At the DFT (r2SCAN) level, BaAg2ZrF8 (barium silver zirconium fluoride) [P2/m] (remark: has imaginary modes; without LO-TO splitting) shows a highest Γ-point phonon frequency of 557 1/cm.